Formula  Space group  Theory  Width of the energy range where the principal components of Re ε differ in sign [eV]  avg. Im ε_inter for λ from 800 to 2500 nm
YSc2  R-3m  DFT-r2SCAN  0.00  33